First-principles data

r2SCAN0 run on ordered Hf0.25Zr0.75O2 (Pmm2) finished: calculated E_gap = 6.95 eV
PBEsol run on Sr2HfRuO6 (I4/m) finished: a = 5.615 angstrom, unit-cell edge length c = 8.040 angstrom, density = 7.216 g/cm³, average nearest-neighbor distance ⟨dNN⟩ = 2.110 angstrom, shortest Hf–neighbor distance in the first coordination shell = 2.044 angstrom, first-shell Hf bond distance (max.) = 2.045 angstrom
GLLB-SC run on Tl2As2SnS6 (P-3), +2.4% biaxial strain in the (0001) plane finished: reciprocal of the direction-averaged inverse hole effective mass = 0.819 m₀
SCAN run on GdB5C (P4mm) finished: net magnetic moment μ = 0.99 μB per atom
PBEsol run on Ba2TiRuO6 (P4/mmm) finished: net magnetic moment μ = 0.07 μB per atom
r2SCAN+rVV10 run on GeBiSbTe4, sheet, +1% biaxial strain in its plane (remark: doubtful) finished: EA = 4.48 eV
PBEsol+D3(BJ) run on SiSe2 (Ibam) finished: calculated E_gap = 1.36 eV; vs measured: SiSe2 (phase not stated): band gap 2.4 eV
r2SCAN run on HfGeO4 (I-4m2), on the lattice of HfSiO4 finished: calculated lowest direct bandgap = 5.204 eV
PBE run on ordered Hg0.5Zn0.5Te (R3m), +1.2% biaxial strain in the (0001) plane finished: atomic volume = 34.1 Å^3/atom
r2SCAN run on BaCaTi2O6 (P4/mmm), +1% uniaxial strain along [110] finished: strain averaged over the two transverse directions = -0.230 %
PBEsol run on palladium cadmium arsenide Pd3Cd3As2 (Pm) finished: atomic volume = 18.2 Å^3/atom
PBEsol run on Sr2AsF (P4/mmm), -1% biaxial strain in the (001) plane finished: atomic volume = 25.0 Å^3/atom